Calculated properties

gaseous MoMeCl, name: chloro(methyl)molybdenum / G0W0@ωB97X-D3(BJ)//ωB97X-D3(BJ) (remark: not checked against measurements) / ionization energy of occupied level 7, counted from the highest, degenerate levels grouped: 11.7 eV / ionization energy of occupied level 8, counted from the highest, degenerate levels grouped: 12.2 eV / ionization energy of occupied level 9, counted from the highest, degenerate levels grouped: 12.4 eV / ionization energy of occupied level 10, counted from the highest, degenerate levels grouped: 14.2 eV / ionization energy of occupied level 11, counted from the highest, degenerate levels grouped: 21.9 eV / ionization energy of occupied level 12, counted from the highest, degenerate levels grouped: 23.7 eV
gaseous HfCpF, name: (cyclopentadienyl)fluorohafnium / G0W0@ωB97X-D3(BJ)//ωB97X-D3(BJ) (remark: not checked against measurements; spin-contaminated) / ionization energy of occupied level 7, counted from the highest, degenerate levels grouped: 14.7 eV / ionization energy of occupied level 8, counted from the highest, degenerate levels grouped: 18.1 eV / ionization energy of occupied level 9, counted from the highest, degenerate levels grouped: 18.5 eV / ionization energy of occupied level 10, counted from the highest, degenerate levels grouped: 23.1 eV / ionization energy of occupied level 11, counted from the highest, degenerate levels grouped: 27.5 eV / ionization energy of occupied level 12, counted from the highest, degenerate levels grouped: 34.2 eV
gaseous TaO2Br, name: bromodioxotantalum / G0W0@ωB97X-D3(BJ)//ωB97X-D3(BJ) (remark: not checked against measurements) / ionization energy of occupied level 7, counted from the highest, degenerate levels grouped: 13.2 eV / ionization energy of occupied level 8, counted from the highest, degenerate levels grouped: 13.6 eV / ionization energy of occupied level 9, counted from the highest, degenerate levels grouped: 24.1 eV / ionization energy of occupied level 10, counted from the highest, degenerate levels grouped: 27.8 eV
gaseous Ni(NH2), name: amidonickel / G0W0@ωB97X-D3(BJ)//ωB97X-D3(BJ) (remark: not checked against measurements) / ionization energy of occupied level 7, counted from the highest, degenerate levels grouped: 9.2 eV / ionization energy of occupied level 8, counted from the highest, degenerate levels grouped: 11.1 eV / ionization energy of occupied level 9, counted from the highest, degenerate levels grouped: 12.6 eV / ionization energy of occupied level 10, counted from the highest, degenerate levels grouped: 12.8 eV / ionization energy of occupied level 11, counted from the highest, degenerate levels grouped: 15.3 eV / ionization energy of occupied level 12, counted from the highest, degenerate levels grouped: 24.8 eV
gaseous SiH3OO, name: silylperoxyl radical / G0W0@ωB97X-D3(BJ)//ωB97X-D3(BJ) (remark: not checked against measurements) / ionization energy of occupied level 7, counted from the highest, degenerate levels grouped: 15.3 eV / ionization energy of occupied level 8, counted from the highest, degenerate levels grouped: 16.3 eV / ionization energy of occupied level 9, counted from the highest, degenerate levels grouped: 16.7 eV / ionization energy of occupied level 10, counted from the highest, degenerate levels grouped: 17.2 eV / ionization energy of occupied level 11, counted from the highest, degenerate levels grouped: 19.4 eV / ionization energy of occupied level 12, counted from the highest, degenerate levels grouped: 19.6 eV
gaseous La(NH2)(NEtMe)2, name: amidobis(ethylmethylamido)lanthanum / G0W0@ωB97X-D3(BJ)//ωB97X-D3(BJ) (remark: not checked against measurements) / ionization energy of occupied level 7, counted from the highest, degenerate levels grouped: 11.9 eV / ionization energy of occupied level 8, counted from the highest, degenerate levels grouped: 12.2 eV / ionization energy of occupied level 9, counted from the highest, degenerate levels grouped: 12.4 eV / ionization energy of occupied level 10, counted from the highest, degenerate levels grouped: 13.2 eV / ionization energy of occupied level 11, counted from the highest, degenerate levels grouped: 14.1 eV / ionization energy of occupied level 12, counted from the highest, degenerate levels grouped: 14.3 eV
gaseous P(OH)(OiPr)2, name: hydroxydiisopropoxyphosphine / G0W0@ωB97X-D3(BJ)//ωB97X-D3(BJ) / ionization energy of occupied level 7, counted from the highest, degenerate levels grouped: 13.0 eV / ionization energy of occupied level 8, counted from the highest, degenerate levels grouped: 13.3 eV / ionization energy of occupied level 9, counted from the highest, degenerate levels grouped: 13.7 eV / ionization energy of occupied level 10, counted from the highest, degenerate levels grouped: 13.9 eV / ionization energy of occupied level 11, counted from the highest, degenerate levels grouped: 14.0 eV / ionization energy of occupied level 12, counted from the highest, degenerate levels grouped: 14.4 eV
gaseous TaHF, name: fluorohydridotantalum / G0W0@ωB97X-D3(BJ)//ωB97X-D3(BJ) (remark: not checked against measurements; a ground state's spin is unsure) / ionization energy of occupied level 7, counted from the highest, degenerate levels grouped: 35.8 eV
gaseous SnF2(NH2), name: amidodifluorotin / G0W0@ωB97X-D3(BJ)//ωB97X-D3(BJ) (remark: not checked against measurements) / ionization energy of occupied level 7, counted from the highest, degenerate levels grouped: 14.7 eV / ionization energy of occupied level 8, counted from the highest, degenerate levels grouped: 14.8 eV / ionization energy of occupied level 9, counted from the highest, degenerate levels grouped: 15.1 eV / ionization energy of occupied level 10, counted from the highest, degenerate levels grouped: 15.2 eV / ionization energy of occupied level 11, counted from the highest, degenerate levels grouped: 17.3 eV / ionization energy of occupied level 12, counted from the highest, degenerate levels grouped: 17.3 eV
gaseous iPrNH2, name: isopropylamine / G0W0@ωB97X-D3(BJ)//ωB97X-D3(BJ) / ionization energy of occupied level 7, counted from the highest, degenerate levels grouped: 16.5 eV / ionization energy of occupied level 8, counted from the highest, degenerate levels grouped: 16.7 eV / ionization energy of occupied level 9, counted from the highest, degenerate levels grouped: 19.2 eV
gaseous Pd(NH2)(hfac), name: amido(hexafluoroacetylacetonato)palladium / G0W0@ωB97X-D3(BJ)//ωB97X-D3(BJ) (remark: not checked against measurements) / ionization energy of occupied level 7, counted from the highest, degenerate levels grouped: 12.7 eV / ionization energy of occupied level 8, counted from the highest, degenerate levels grouped: 14.5 eV / ionization energy of occupied level 9, counted from the highest, degenerate levels grouped: 14.5 eV / ionization energy of occupied level 10, counted from the highest, degenerate levels grouped: 15.0 eV / ionization energy of occupied level 11, counted from the highest, degenerate levels grouped: 15.4 eV / ionization energy of occupied level 12, counted from the highest, degenerate levels grouped: 15.6 eV
gaseous B(CO), name: carbonylboron / G0W0@ωB97X-D3(BJ)//ωB97X-D3(BJ) (remark: not checked against measurements) / ionization energy of occupied level 7, counted from the highest, degenerate levels grouped: 20.4 eV / ionization energy of occupied level 8, counted from the highest, degenerate levels grouped: 22.2 eV / ionization energy of occupied level 9, counted from the highest, degenerate levels grouped: 34.6 eV
gaseous HfCp(NMe2)2, name: (cyclopentadienyl)bis(dimethylamido)hafnium / G0W0@ωB97X-D3(BJ)//ωB97X-D3(BJ) (remark: not checked against measurements) / ionization energy of occupied level 7, counted from the highest, degenerate levels grouped: 12.7 eV / ionization energy of occupied level 8, counted from the highest, degenerate levels grouped: 13.1 eV / ionization energy of occupied level 9, counted from the highest, degenerate levels grouped: 13.4 eV / ionization energy of occupied level 10, counted from the highest, degenerate levels grouped: 13.7 eV / ionization energy of occupied level 11, counted from the highest, degenerate levels grouped: 14.7 eV / ionization energy of occupied level 12, counted from the highest, degenerate levels grouped: 15.2 eV
gaseous AsHCl2, name: dichloroarsine / G0W0@ωB97X-D3(BJ)//ωB97X-D3(BJ) (remark: not checked against measurements) / ionization energy of occupied level 7, counted from the highest, degenerate levels grouped: 20.2 eV / ionization energy of occupied level 8, counted from the highest, degenerate levels grouped: 25.3 eV / ionization energy of occupied level 9, counted from the highest, degenerate levels grouped: 26.3 eV
gaseous ClF5, name: chlorine pentafluoride / G0W0@ωB97X-D3(BJ)//ωB97X-D3(BJ) (remark: not checked against measurements) / ionization energy of occupied level 7, counted from the highest, degenerate levels grouped: 21.9 eV / ionization energy of occupied level 8, counted from the highest, degenerate levels grouped: 22.1 eV / ionization energy of occupied level 9, counted from the highest, degenerate levels grouped: 29.1 eV / ionization energy of occupied level 10, counted from the highest, degenerate levels grouped: 37.5 eV / ionization energy of occupied level 11, counted from the highest, degenerate levels grouped: 38.6 eV